Computed values

4H-SiC [P63mc], interstitial Pd by DFT (r2SCAN) -> dNN(Pd–C) at q = +2 1.85 Å, dNN(Pd–C) at q = +1 1.95 Å, dNN(Pd–C) at q = 0 1.99 Å